Simulation summary

Q: What does r²SCAN+rVV10 give for CdZnPBr [R3m]?
A: The density of states within about 0.2 eV of the Fermi energy is 0.075 states/eV per atom.

Q: What does DFT (PBEsol) give for cubic Ni<sub>3</sub>In [Pm-3m, no. 221]?
A: The density of states within about 0.2 eV of the Fermi energy is 1.017 states/eV per atom, the Fermi velocity averaged over the Fermi surface is 2.340 10⁵ m/s, the spin polarization near the Fermi level is -45.43 % and the maximum spin magnetic moment on a single atom is 0.240 μ_B.